DFT results

Task: estimate the transition-state theory on r2SCAN+rVV10 (no better than guessing on published processes) result for the initial uptake of tricarbonyl(trimethylenemethane)ruthenium after the inhibitor aniline (100 Pa; a layer with a one-molecule gap in each cell wherever it stays) on bare Ru(0001) versus amorphous SiO2 with 4.1 F per nm² (precursor pressure at the surface 10 Pa) (remark: this method missed its lab check on sticking probabilities; first steps on ideal surfaces, not a film's selectivity; one patch of a glass that a learned potential made; the slab has a lower form; this approach missed its lab check on selectivity; uptake on Ru(0001) may be too high; uptake on fluorinated SiO2 may be too low).
Answer: log10 of the uptake rate on Ru(0001) over that on fluorinated SiO2 (150 °C) 21.4, log10 of the uptake rate on Ru(0001) over that on fluorinated SiO2 (250 °C) 18.0 and log10 of the uptake rate on Ru(0001) over that on fluorinated SiO2 (350 °C) 15.7